DFT results

1. trigonal LaLuO3 (P3m1): DFT-PBE formation energy -3.48 eV atom⁻¹
2. rhombohedral ScIn2GaO6 (R3), (0001) plane strained biaxially by -1.2%: MACE-MPA-0 (machine-learned potential) average volume per atom 11.9 Å^3/atom